When the band of the bend of CH bonded to two C (mixed with the rock of CH3 bonded to O; the 2nd highest in wavenumber of 8 such; 2 modes per cell) at the reacting site after the step O-H* + SiPh(OMe)3 → O-SiPh(OMe)2* + MeOH on α-cristobalite SiO2(101) with a single-silanol density of 4.9 nm⁻² (1.6 nm² surface cell) is calculated with r2SCAN+rVV10 (remark: such values missed their lab check in r2SCAN+rVV10; the product may have lower forms), the position of the band's lowest-lying mode in the harmonic approximation is 1184 1/cm and the highest harmonic frequency in the band is 1208 1/cm.